r2SCAN+D3(BJ) gives Zr3SSe5 in P3m1, no. 156 (under 4 GPa pressure) a lowest optical phonon at the zone centre (negative if imaginary) of 32.89 cm⁻¹.
r2SCAN gives Cu2HgSnS4 in I-42m a lowest optical phonon at the zone centre (negative if imaginary) of 44.48 cm⁻¹.
Stillinger-Weber (force field) predicts that Hg5SSe2Te2 in R3m has a lowest optical phonon at the zone centre (negative if imaginary) of 23.59 cm⁻¹.
r2SCAN predicts that MoN2 in P-6m2 (-1% biaxial strain in the (0001) plane) has a lowest optical phonon at the zone centre (negative if imaginary) of 581.5 cm⁻¹, a mean lattice thermal conductivity at 300 K of 168.7 W/(m K), a lattice thermal conductivity across the c axis at 300 K of 156.2 W/(m K), a lattice thermal conductivity along the c axis at 300 K of 193.8 W/(m K) and a mean lattice thermal conductivity at 300 K with a single isotope of each element of 234.4 W/(m K).